Computed values

r2SCAN run on BaSrSH2 [C2/m] finished: ρ = 3.663 g/cc, ⟨dNN⟩ = 2.700 Å, a = 16.08 Å, lattice constant b = 4.355 Å, c-axis length = 7.572 Å, β (conventional cell) = 117.6 degrees